Computed values

Task: estimate the GGA-PBE result for Zr2Nb3CN4 (Immm, no. 71) (-2% biaxial strain in the (001) plane).
Answer: strain energy 14.27 meV per atom and average in-plane stress (tensile positive) -9.719 GPa

Q: What does PET-OMAD-S (machine-learned potential) give for Ti3WSi8 (Amm2, no. 38) (+1% uniaxial strain along [100])?
A: The strain energy is 0.740 meV per atom and the uniaxial stress (tension positive) is 1.692 GPa.

Task: estimate the r²SCAN result for InGa6Sb7 (R3m) (-2% uniaxial strain along [11-20]).
Answer: strain energy 3.231 meV per atom and uniaxial stress (tension positive) -1.729 GPa

Q: What does rev-vdW-DF2 give for a sheet of SnGePCl (+1.5% biaxial strain in its plane)?
A: The strain energy is 2.074 meV per atom and the average in-plane stress (tensile positive) is 0.869 N/m.